[harmonic transition-state theory on RPBE//rev-vdW-DF2] SiF₂I₂* scission to SiF₂I* + I* on Si-terminated ZrSi₂ (021) (axis convention c < a < b) (remark: the saddle has no imaginary mode on a rigid slab; the saddle is mainly another motion than the bond's breaking; the reactant is unbound in this method, so this means little): log₁₀ of the forward rate constant k_f (s⁻¹) at 200 °C = 10.3, log₁₀ of the forward rate constant k_f (s⁻¹) at 300 °C = 10.6, log₁₀ of the forward rate constant k_f (s⁻¹) at 400 °C = 10.9
[harmonic transition-state theory on r2SCAN+rVV10//rev-vdW-DF2] dissociation of adsorbed CH₃CH into adsorbed CH₃ and CH on Al/Cu-terminated η2-CuAl(001) (axis setting b < c < a) (remark: the same calculation in rev-vdW-DF2 missed its lab check on barriers): log₁₀ of the forward rate constant k_f (s⁻¹) at 200 °C = -6.6, log₁₀ of the forward rate constant k_f (s⁻¹) at 300 °C = -3.2, log₁₀ of the forward rate constant k_f (s⁻¹) at 400 °C = -0.7, log10(k_rev/s⁻¹) at 300 °C, per site at unit coverages = -6.5
[harmonic transition-state theory on rev-vdW-DF2] conversion of adsorbed Rh(acac)3 into adsorbed Rh(acac)2 plus adsorbed acac on Rh(111) covered beforehand with 1.3 acac per nm², 1.57 nm² cell, acac: acetylacetonate (remark: this method missed its lab check on clean surfaces' barriers; DFT didn't follow the whole path; may be too fast, as any rise to the separated fragments isn't counted; further bonds break past the saddle): log₁₀ of the forward rate constant k_f (s⁻¹) at 200 °C = -5.7, log₁₀ of the forward rate constant k_f (s⁻¹) at 300 °C = -2.2, log₁₀ of the forward rate constant k_f (s⁻¹) at 400 °C = 0.3
[harmonic transition-state theory on optB88-vdW//rev-vdW-DF2] reaction Ru(Me-amd)2(CO)2* → Ru(Me-amd)(CO)2* + Me-amd* on Ru(10-15) precovered with 11.8 H per nm², 1.69 nm² cell, Me-amd: N,N'-dimethylacetamidinate (remark: the same calculation in rev-vdW-DF2 missed its lab check on clean surfaces' barriers; an adsorbed state may be short-lived; the barrier may be far too high, as the path may not begin at the reactant's lowest pose; the saddle has no imaginary mode on a rigid slab; may be too fast, as any rise to the separated fragments isn't counted): log₁₀ of the forward rate constant k_f (s⁻¹) at 200 °C = 7.8, log₁₀ of the forward rate constant k_f (s⁻¹) at 300 °C = 8.8, log₁₀ of the forward rate constant k_f (s⁻¹) at 400 °C = 9.5
[harmonic transition-state theory on r2SCAN+rVV10//rev-vdW-DF2] decomposition of surface-bound Ir(CH₂CHCH₂)(CO)₃ to surface-bound Ir(CH₂CCH₂)(CO)₃ and H on Ir(111) with 7.4 coadsorbed O atoms per nm², periodic surface cell of 1.61 square nanometres (remark: the same calculation in rev-vdW-DF2 missed its lab check on clean surfaces' barriers; a ligand is bound by another atom than usual; an adsorbed state may be short-lived; the barrier may be far too high, as the path may not begin at the reactant's lowest pose; may be too fast, as any rise to the separated fragments isn't counted): log₁₀ of the forward rate constant k_f (s⁻¹) at 200 °C = 6.9, log₁₀ of the forward rate constant k_f (s⁻¹) at 300 °C = 8.0, log₁₀ of the forward rate constant k_f (s⁻¹) at 400 °C = 8.9
[harmonic transition-state theory on rev-vdW-DF2] TiSi₂(131) surface step SiHI(ad) → SiI(ad) + H(ad) (Strukturbericht C54, Si/Ti-terminated, cell edges a < b < c) (remark: this method missed its lab check on barriers): log₁₀ of the forward rate constant k_f (s⁻¹) at 200 °C = 9.8, log₁₀ of the forward rate constant k_f (s⁻¹) at 300 °C = 10.4, log₁₀ of the forward rate constant k_f (s⁻¹) at 400 °C = 10.8, log10(k_rev/s⁻¹) at 300 °C, per site at unit coverages = 9.8
[harmonic transition-state theory on optB88-vdW//rev-vdW-DF2] surface reaction Ni(CH₂CHCH₂)(ads) + O(ads) → Ni(ads) + CH₂CHCH₂O(ads) on Ni(111) (remark: the same calculation in rev-vdW-DF2 missed its lab check on barriers; only an estimate, as no saddle converged): log₁₀(k_1/s⁻¹), forward step, per site with θ = 1 for each adsorbed reactant, T = 200 °C = -3.2, log₁₀(k_1/s⁻¹), forward step, per site with θ = 1 for each adsorbed reactant, T = 300 °C = -0.5, log₁₀(k_1/s⁻¹), forward step, per site with θ = 1 for each adsorbed reactant, T = 400 °C = 1.4, log10(k_rev/s⁻¹) at 300 °C, per site at unit coverages = 8.2
[harmonic transition-state theory on optB88-vdW//rev-vdW-DF2] reaction CO₂* → CO* + O* on Ni/Si-terminated NiSi(111) precovered with 8.6 CO per nm², periodic surface cell of 1.16 square nanometres (remark: the same calculation in rev-vdW-DF2 missed its lab check on clean surfaces' barriers; the layer rearranges into a higher form than its reference, and a lower one may exist): log₁₀ of the forward rate constant k_f (s⁻¹) at 200 °C = 9.6, log₁₀ of the forward rate constant k_f (s⁻¹) at 300 °C = 10.2, log₁₀ of the forward rate constant k_f (s⁻¹) at 400 °C = 10.6